First-principles data

Cu4SiCO6 [C2] (at 8 GPa) was studied in RPBE, where its cell volume per atom equals 13 Å³ per atom.

ordered Mg0.5Zn0.5F2 [Cmmm, No. 65] was studied in SevenNet-l3i5 (machine-learned potential), where its cell volume per atom equals 12 Å³ per atom.

Within PET-OMat-S (machine-learned potential), Ag11CuSn4 [Amm2, No. 38] is found to have a cell volume per atom of 19 Å³ per atom.

Within MACE-MPA-0 (machine-learned potential), CoNiSi4 [R-3m, No. 166] (+3% uniaxial strain along [0001]) is found to have a cell volume per atom of 13 Å³ per atom.